Computed values

According to HSE06-D3//r2SCAN+rVV10, Hf(OiPr)4 adsorbed on α-cristobalite SiO2(101) with 4.9 single silanols per nm² (non-dissociative adsorption, θ = 0.61 nm⁻²) (remark: the same calculation in r2SCAN+rVV10 missed its lab check; counts from the monomer, though the vapour can be largely dimers; at best metastable, as a reacted form is lower in r2SCAN+rVV10) has an adsorption energy, defined as E(adsorbate/surface) − E(surface) − E(free adsorbate) of -1.65 eV.
At the HSE06-D3//r2SCAN+rVV10 level, TiI4 on bare alpha-Al2O3(0001) (non-dissociative adsorption, θ = 0.73 nm⁻²) (remark: not checked against measurements; partly dissociated, with a bond stretched by over 18%; at best metastable, as a reacted form is lower in r2SCAN+rVV10) shows an adsorption energy, defined as E(adsorbate/surface) − E(surface) − E(free adsorbate) of -3.82 eV.